DFT results

crystal & theory & remark & result \\
\hline
glassy Sb$_{17}$Ge$_{13}$Te$_{59}$Se$_{11}$ & r2SCAN+rVV10 & a learned potential made the glass; this method failed its lab check; its conductivities tend to be low & Allen-Feldman thermal conductivity (100 K) 0.138 W/(m K); Allen-Feldman thermal conductivity (150 K) 0.143 W/(m K); Allen-Feldman thermal conductivity (200 K) 0.145 W/(m K); Allen-Feldman thermal conductivity (250 K) 0.146 W/(m K); Allen-Feldman thermal conductivity (400 K) 0.147 W/(m K); Allen-Feldman thermal conductivity (500 K) 0.147 W/(m K) \\
glassy 72.3ZnO-21.3WO$_3$-6.4In$_2$O$_3$ (mol%) & r2SCAN+rVV10 & a learned potential made the glass; this method failed its lab check; its conductivities tend to be low & Allen-Feldman thermal conductivity (600 K) 0.693 W/(m K) \\
glassy 19.9Al$_2$O$_3$-4.3Ta$_2$O$_5$-75.8TeO$_2$ (mol%) & r2SCAN+rVV10 & a learned potential made the glass; this method failed its lab check; its conductivities tend to be low & Allen-Feldman thermal conductivity (100 K) 0.309 W/(m K); Allen-Feldman thermal conductivity (150 K) 0.404 W/(m K); Allen-Feldman thermal conductivity (200 K) 0.469 W/(m K); Allen-Feldman thermal conductivity (250 K) 0.517 W/(m K); Allen-Feldman thermal conductivity (400 K) 0.596 W/(m K); Allen-Feldman thermal conductivity (500 K) 0.622 W/(m K) \\
amorphous Si53Ca47 oxide & r2SCAN+rVV10 & a learned potential made the glass; this method failed its lab check; its conductivities tend to be low & Allen-Feldman thermal conductivity (600 K) 0.936 W/(m K) \\
glassy 80.2SiO$_2$-19.8Al$_2$O$_3$ (mol%) & r2SCAN+rVV10 & a learned potential made the glass; this method failed its lab check; its conductivities tend to be low & Allen-Feldman thermal conductivity (600 K) 1.11 W/(m K) \\
glassy Si$_9$C$_{63}$N$_6$H$_{22}$ (ρ = 2.760 g/cm³) & r2SCAN+rVV10 & a learned potential made the glass; the glass is under strong stress; this method failed its lab check; its conductivities tend to be low & Allen-Feldman thermal conductivity (600 K) 2.04 W/(m K) \\
glassy 77Ta$_2$O$_5$-23Al$_2$O$_3$ (mol%) & r2SCAN+rVV10 & a learned potential made the glass; this method failed its lab check; its conductivities tend to be low & Allen-Feldman thermal conductivity (100 K) 0.342 W/(m K); Allen-Feldman thermal conductivity (150 K) 0.460 W/(m K); Allen-Feldman thermal conductivity (200 K) 0.545 W/(m K); Allen-Feldman thermal conductivity (250 K) 0.609 W/(m K); Allen-Feldman thermal conductivity (400 K) 0.723 W/(m K); Allen-Feldman thermal conductivity (500 K) 0.762 W/(m K) \\
glassy Ag$_6$Te$_{87}$Se$_7$ & r2SCAN+rVV10 & a learned potential made the glass; this method failed its lab check; its conductivities tend to be low & Allen-Feldman thermal conductivity (100 K) 0.146 W/(m K); Allen-Feldman thermal conductivity (150 K) 0.151 W/(m K); Allen-Feldman thermal conductivity (200 K) 0.153 W/(m K); Allen-Feldman thermal conductivity (250 K) 0.154 W/(m K); Allen-Feldman thermal conductivity (400 K) 0.155 W/(m K); Allen-Feldman thermal conductivity (500 K) 0.155 W/(m K) \\
glassy Ge$_{39}$Ga$_{30}$Se$_{31}$ & r2SCAN+rVV10 & a learned potential made the glass; this method failed its lab check; its conductivities tend to be low & Allen-Feldman thermal conductivity (100 K) 0.256 W/(m K); Allen-Feldman thermal conductivity (150 K) 0.284 W/(m K); Allen-Feldman thermal conductivity (200 K) 0.297 W/(m K); Allen-Feldman thermal conductivity (250 K) 0.303 W/(m K); Allen-Feldman thermal conductivity (400 K) 0.310 W/(m K); Allen-Feldman thermal conductivity (500 K) 0.312 W/(m K) \\
glassy Ge$_{22}$As$_{14}$Se$_{53}$Te$_{11}$ & r2SCAN+rVV10 & a learned potential made the glass; this method failed its lab check; its conductivities tend to be low & Allen-Feldman thermal conductivity (600 K) 0.141 W/(m K) \\
glassy As$_{46}$Ge$_{21}$Se$_{33}$ & r2SCAN+rVV10 & a learned potential made the glass; this method failed its lab check; its conductivities tend to be low & Allen-Feldman thermal conductivity (600 K) 0.159 W/(m K) \\
glassy 74.3HfO$_2$-9.3Nb$_2$O$_5$-16.4SiO$_2$ (mol%) & r2SCAN+rVV10 & a learned potential made the glass; this method failed its lab check; its conductivities tend to be low & Allen-Feldman thermal conductivity (100 K) 0.364 W/(m K); Allen-Feldman thermal conductivity (150 K) 0.499 W/(m K); Allen-Feldman thermal conductivity (200 K) 0.602 W/(m K); Allen-Feldman thermal conductivity (250 K) 0.680 W/(m K); Allen-Feldman thermal conductivity (400 K) 0.812 W/(m K); Allen-Feldman thermal conductivity (500 K) 0.854 W/(m K) \\
glassy Ga$_{17}$Te$_{50}$S$_{33}$ & r2SCAN+rVV10 & a learned potential made the glass; the alloy has partly unmixed; this method failed its lab check; its conductivities tend to be low & Allen-Feldman thermal conductivity (600 K) 0.153 W/(m K) \\
glassy 46.2SrO-18.3Ta$_2$O$_5$-35.5ZrO$_2$ (mol%) & r2SCAN+rVV10 & a learned potential made the glass; this method failed its lab check; its conductivities tend to be low & Allen-Feldman thermal conductivity (100 K) 0.365 W/(m K); Allen-Feldman thermal conductivity (150 K) 0.479 W/(m K); Allen-Feldman thermal conductivity (200 K) 0.561 W/(m K); Allen-Feldman thermal conductivity (250 K) 0.619 W/(m K); Allen-Feldman thermal conductivity (400 K) 0.711 W/(m K); Allen-Feldman thermal conductivity (500 K) 0.740 W/(m K) \\
glassy 62.8In$_2$O$_3$-14.2Ga$_2$O$_3$-23ZnO (mol%) & r2SCAN+rVV10 & a learned potential made the glass; this method failed its lab check; its conductivities tend to be low & Allen-Feldman thermal conductivity (600 K) 0.915 W/(m K) \\
amorphous Zn74Mg15Ge11 oxide & r2SCAN+rVV10 & a learned potential made the glass; this method failed its lab check; its conductivities tend to be low & Allen-Feldman thermal conductivity (100 K) 0.447 W/(m K); Allen-Feldman thermal conductivity (150 K) 0.574 W/(m K); Allen-Feldman thermal conductivity (200 K) 0.657 W/(m K); Allen-Feldman thermal conductivity (250 K) 0.713 W/(m K); Allen-Feldman thermal conductivity (400 K) 0.796 W/(m K); Allen-Feldman thermal conductivity (500 K) 0.821 W/(m K) \\
glassy 37.3TiO$_2$-32.1GeO$_2$-26.9HfO$_2$-3.6La$_2$O$_3$ (mol%) & r2SCAN+rVV10 & a learned potential made the glass; this method failed its lab check; its conductivities tend to be low & Allen-Feldman thermal conductivity (600 K) 0.923 W/(m K) \\
glassy Ge$_8$S$_{83}$Te$_9$ & r2SCAN+rVV10 & a learned potential made the glass; this method failed its lab check; its conductivities tend to be low & Allen-Feldman thermal conductivity (600 K) 0.155 W/(m K) \\
glassy 36.1Nb$_2$O$_5$-63.9TiO$_2$ (mol%) & r2SCAN+rVV10 & a learned potential made the glass; this method failed its lab check; its conductivities tend to be low & Allen-Feldman thermal conductivity (600 K) 1.08 W/(m K) \\
amorphous Sb35As20Sn15Se30 & r2SCAN+rVV10 & a learned potential made the glass; this method failed its lab check; its conductivities tend to be low & Allen-Feldman thermal conductivity (100 K) 0.161 W/(m K); Allen-Feldman thermal conductivity (150 K) 0.169 W/(m K); Allen-Feldman thermal conductivity (200 K) 0.173 W/(m K); Allen-Feldman thermal conductivity (250 K) 0.174 W/(m K); Allen-Feldman thermal conductivity (400 K) 0.176 W/(m K); Allen-Feldman thermal conductivity (500 K) 0.177 W/(m K) \\
glassy 46Ta$_2$O$_5$-54TiO$_2$ (mol%) & r2SCAN+rVV10 & a learned potential made the glass; this method failed its lab check; its conductivities tend to be low & Allen-Feldman thermal conductivity (100 K) 0.375 W/(m K); Allen-Feldman thermal conductivity (150 K) 0.514 W/(m K); Allen-Feldman thermal conductivity (200 K) 0.616 W/(m K); Allen-Feldman thermal conductivity (250 K) 0.692 W/(m K); Allen-Feldman thermal conductivity (400 K) 0.822 W/(m K); Allen-Feldman thermal conductivity (500 K) 0.865 W/(m K) \\
amorphous As30Ge20Sb20Te30 & r2SCAN+rVV10 & a learned potential made the glass; this method failed its lab check; its conductivities tend to be low & Allen-Feldman thermal conductivity (600 K) 0.147 W/(m K) \\
glassy 29Ta$_2$O$_5$-23.7Al$_2$O$_3$-47.3HfO$_2$ (mol%) & r2SCAN+rVV10 & a learned potential made the glass; this method failed its lab check; its conductivities tend to be low & Allen-Feldman thermal conductivity (600 K) 0.897 W/(m K) \\
glassy 54HfO$_2$-24SiO$_2$-11TiO$_2$-11ZrO$_2$ (mol%) & r2SCAN+rVV10 & a learned potential made the glass; this method failed its lab check; its conductivities tend to be low & Allen-Feldman thermal conductivity (100 K) 0.362 W/(m K); Allen-Feldman thermal conductivity (150 K) 0.507 W/(m K); Allen-Feldman thermal conductivity (200 K) 0.616 W/(m K); Allen-Feldman thermal conductivity (250 K) 0.697 W/(m K); Allen-Feldman thermal conductivity (400 K) 0.834 W/(m K); Allen-Feldman thermal conductivity (500 K) 0.878 W/(m K) \\
amorphous Sn51Zn49 oxide & r2SCAN+rVV10 & a learned potential made the glass; this method failed its lab check; its conductivities tend to be low & Allen-Feldman thermal conductivity (100 K) 0.457 W/(m K); Allen-Feldman thermal conductivity (150 K) 0.602 W/(m K); Allen-Feldman thermal conductivity (200 K) 0.700 W/(m K); Allen-Feldman thermal conductivity (250 K) 0.768 W/(m K); Allen-Feldman thermal conductivity (400 K) 0.872 W/(m K); Allen-Feldman thermal conductivity (500 K) 0.904 W/(m K) \\
glassy 35.4In$_2$O$_3$-22Ga$_2$O$_3$-42.5GeO$_2$ (mol%) & r2SCAN+rVV10 & a learned potential made the glass; this method failed its lab check; its conductivities tend to be low & Allen-Feldman thermal conductivity (600 K) 0.832 W/(m K) \\
glassy 74ZnO-26SiO$_2$ (mol%) & r2SCAN+rVV10 & a learned potential made the glass; this method failed its lab check; its conductivities tend to be low & Allen-Feldman thermal conductivity (100 K) 0.410 W/(m K); Allen-Feldman thermal conductivity (150 K) 0.513 W/(m K); Allen-Feldman thermal conductivity (200 K) 0.578 W/(m K); Allen-Feldman thermal conductivity (250 K) 0.623 W/(m K); Allen-Feldman thermal conductivity (400 K) 0.698 W/(m K); Allen-Feldman thermal conductivity (500 K) 0.723 W/(m K) \\
glassy 45SnO$_2$-19.4Al$_2$O$_3$-18.6In$_2$O$_3$-17.1Ga$_2$O$_3$ (mol%) & r2SCAN+rVV10 & a learned potential made the glass; this method failed its lab check; its conductivities tend to be low & Allen-Feldman thermal conductivity (100 K) 0.426 W/(m K); Allen-Feldman thermal conductivity (150 K) 0.586 W/(m K); Allen-Feldman thermal conductivity (200 K) 0.701 W/(m K); Allen-Feldman thermal conductivity (250 K) 0.783 W/(m K); Allen-Feldman thermal conductivity (400 K) 0.914 W/(m K); Allen-Feldman thermal conductivity (500 K) 0.954 W/(m K) \\
glassy Ge$_{38}$Se$_{54}$S$_8$ & r2SCAN+rVV10 & a learned potential made the glass; this method failed its lab check; its conductivities tend to be low & Allen-Feldman thermal conductivity (100 K) 0.157 W/(m K); Allen-Feldman thermal conductivity (150 K) 0.168 W/(m K); Allen-Feldman thermal conductivity (200 K) 0.174 W/(m K); Allen-Feldman thermal conductivity (250 K) 0.177 W/(m K); Allen-Feldman thermal conductivity (400 K) 0.180 W/(m K); Allen-Feldman thermal conductivity (500 K) 0.181 W/(m K) \\
glassy 20.5Al$_2$O$_3$-15.7TiO$_2$-63.9TeO$_2$ (mol%) & r2SCAN+rVV10 & a learned potential made the glass; this method failed its lab check; its conductivities tend to be low & Allen-Feldman thermal conductivity (600 K) 0.765 W/(m K) \\
amorphous Hf60Al40 oxynitride with 50% N & r2SCAN+rVV10 & a learned potential made the glass; this method failed its lab check; its conductivities tend to be low & Allen-Feldman thermal conductivity (600 K) 0.939 W/(m K) \\
glassy Ge$_{20}$As$_{40}$Te$_{40}$ & r2SCAN+rVV10 & a learned potential made the glass; this method failed its lab check; its conductivities tend to be low & Allen-Feldman thermal conductivity (600 K) 0.137 W/(m K) \\